DFT results

formula  case  theory  remark  N-H bond length (charge state 0) [Å]  harmonic N-H stretch wavenumber (charge state 0) [cm-1]  anharmonic N-H stretch wavenumber (charge state 0) [cm-1]  harmonic N-D stretch wavenumber (charge state 0) [cm-1]  anharmonic N-D stretch wavenumber (charge state 0) [cm-1]
N dangling bond (back-bonded to two Si atoms) with added H near the Si₃N₄/Si(001) interface  0.7 Å into the Si from interface 1  r²SCAN  one site in one model; this method missed its lab check  1.017  3463  3302  2530  2444